DFT results

Task: estimate the HISS+SOC result for C8H8O2Te2 (P-1).
Answer: calculated band gap E_g 0.73 eV

Task: estimate the DFT-PBEsol result for PbZn4S3Se2 (I-4m2).
Answer: E_form -0.62 eV atom⁻¹